r2SCAN+rVV10 gives a surface Mo atom (bonded to 10 Mo, and to O of the adsorbate; 0.2 Å above the adsorbate-free surface's top heavy atom; one of 3 alike) beside intact adsorbed Hf(OtBu)4 on uncovered (110) face of molybdenum (coverage 0.65 per nm²) a Mo-Mo bond length (min) of 2.71 angstrom, a longest Mo-Mo bond distance of 3.21 angstrom and a bond length between surface Mo and adsorbate O of 2.16 angstrom.